ordered HgS₀.₆Se₀.₄ (space group #160) by PBE+D3(BJ) (remark: doubtful: it includes the strain energy of another functional's geometry) -> formation energy -0.27 eV per atom
barium calcium hafnium oxide (BaCaHf₂O₆) (space group #123) by DFT-PBE (remark: doubtful) -> formation energy -3.32 eV per atom
LuLaTa2O8 (space group P2) by DFT-PBEsol (remark: doubtful: it includes the strain energy of another functional's geometry) -> formation energy -3.25 eV per atom
Cd₃SSe₂ (space group #71) by DFT-PBEsol -> formation energy -0.49 eV per atom